First-principles data

Compound  Space group  Functional  Remark  Energy of mixing from Co3MgC and Ni3MgC in the Pm-3m structure [meV/atom]
CoNi2MgC  P4/mmm  WC  doubtful: it includes the strain energy of another functional's geometry  -8.023